compound; space group; case; experiment; theory; result
ordered Ga0.6Al0.4As0.2Sb0.8; Imm2, No. 44; under uniaxial strain of +0.75% in the [010] direction; -; r2SCAN-L; calculated E_g^dir 0.497 eV
ordered TlCd0.5Zn0.5F3; P4/mmm, No. 123; -1.2% equibiaxial strain in (001); -; HSE06; "calculated E_g^dir 5.273 eV; total energy per atom referenced to zero strain 2.134 meV/atom; mean in-plane stress σ_∥ (positive = tensile) -1.544 GPa"
scandium yttrium oxide ScYO3; R-3, No. 148; -; -; GW (G₀W₀@r2SCAN); calculated E_g^dir 6.599 eV
IrPSe; P213, No. 198; -; -; HSEsol+SOC; "calculated E_g^dir 2.758 eV; hole effective mass m_h* harmonically averaged over directions 0.433 m_e; Hill-averaged shear modulus G_H 135.7 GPa; aggregate Young's modulus Y (VRH) 334.2 GPa; elastic constant C11 450.6 GPa; elastic constant C12 86.04 GPa"
magnesium mercury zinc telluride MgHg2Zn3Te6; P3m1, No. 156; -; -; HSE06; calculated E_g^dir 1.135 eV
AgGaSiSe4; I-4; -; -; HISS; calculated E_g^dir 3.338 eV
Ga4CN2O; I-42m, No. 121; lattice parameters set to Al4CN2O values; -; HSE06; calculated E_g^dir 3.389 eV
ordered ZnSe0.5Te0.5; P-4m2, No. 115; -; ZnSe0.5Te0.5 (alloy, F-43m): band gap = 2.12 eV; PBEsol; calculated E_g^dir 0.910 eV
TlHfS2Cl; P21/m, No. 11; uniaxial strain ∥ [010]: +3%, transverse dimensions constant; -; evGW@r2SCAN; calculated E_g^dir 3.128 eV
RbIrSe2; R-3m; -; -; DD-r2SCANH; calculated E_g^dir 1.975 eV
potassium thorium tin sulfide K2ThSnS4; P2/m, No. 10; -; -; DSH; calculated E_g^dir 2.622 eV
BaNbNO2; P4mm, No. 99; -; -; TASK; calculated E_g^dir 2.730 eV